Simulation summary

We ran DFT (PBEsol) on Mg6As3Bi (R-3m) (under biaxial strain of +1.5% in the (0001) plane) and found that its unit-cell edge length a is 9.289 angstrom, its lattice constant c is 10.05 angstrom, its mass per unit volume is 3.843 g/cm3, its average nearest-neighbor distance is 2.691 angstrom, its minimum first-shell coordination distance d_min of Bi is 2.967 angstrom and its d_max from Bi to its first coordination shell is 2.967 angstrom. When SnSiO4 (Pc) (+1% biaxial strain in the (001) plane) is calculated with HSE06@PBE, the calculated minimum vertical band gap is 4.414 eV. We ran r2SCAN meta-GGA on CdZnTe2 (Cm) (under biaxial strain of +3% in the (001) plane) and found that its d_max from Cd to its first coordination shell is 2.846 angstrom and its strain along the (001) plane normal is -3.029 %. We ran DFT (PBEsol) on Mg2CdZn3O6 (Cm) and found that its calculated minimum vertical band gap is 1.135 eV. We ran DFT (PBE) on Pb3SnSe4 (P4/mmm) (ε_[110] = +2.4%, uniaxial) and found that its unit-cell edge length a is 4.412 angstrom, its lattice constant c is 12.38 angstrom, its mass per unit volume is 7.281 g/cm3, its average nearest-neighbor distance is 3.067 angstrom, its minimum first-shell coordination distance d_min of Sn is 3.048 angstrom and its d_max from Sn to its first coordination shell is 3.159 angstrom. We ran DFT (PBE) on Ga4P3As (Amm2) (at 3 GPa) and found that its wavenumber of the lowest-lying optical phonon at the Brillouin zone centre (negative if imaginary) is 64.62 1/cm, its average ε∞ is 10.97 and its mean long-wavelength refractive index is 3.312. We ran DFT (PBE) on NbMoCr2N2 (P4mm) and found that its mass per unit volume is 8.100 g/cm3, its average nearest-neighbor distance is 2.049 angstrom, its unit-cell edge length a is 2.998 angstrom, its lattice constant c is 7.317 angstrom and its avg. NN distance at the Mo site (5 neighbors) is 2.165 angstrom. We ran optB88-vdW on α-tin selenide (ε_[100] = +1%, uniaxial) (remark: doubtful: the k-points may have missed a band edge, or a crossing of bands) and found that its calculated band gap is 0.63 eV. Experiment gives unstrained SnSe (orthorhombic, Pnma) a band gap of 0.9 eV. When CoCuAl3 (P3m1) (under biaxial strain of -2% in the (11-20) plane) is calculated with DFT (PBEsol), the strain along the (11-20) plane normal is 1.167 %. We ran DFT (PBE) on Li2FeTe2 (P-4m2) (FM state) and found that its cell volume per atom is 25.7 A^3/atom. When InB2N3 (Cmc21) is calculated with SevenNet-l3i5 (machine-learned potential), the wavenumber of the lowest-lying optical phonon at the Brillouin zone centre (negative if imaginary) is 59.22 1/cm. We ran DFT (PBE) on Na3LiFe4S8 (P1) and found that its calculated band gap is 0.57 eV. We ran DFT (PBEsol) on Ga3N2As (Imm2) and found that its formation enthalpy is -0.29 eV atom⁻¹. We ran rSCAN on a sheet of GeSb2Te4 (+2% biaxial strain in its plane) (remark: doubtful) and found that its E_vac − E_CBM is 4.54 eV. We ran PET-OMAD-S (machine-learned potential) on rutile germanium dioxide (ε_[001] = -3.6%, uniaxial) and found that its E_strained − E_unstrained is 17.00 meV/atom and its uniaxial tensile stress (negative in compression) is -16.32 GPa. We ran PET-MAD-S 1.6 (machine-learned potential) on In4PAs2Sb (R3m) and found that its bulk elastic modulus is 54 GPa.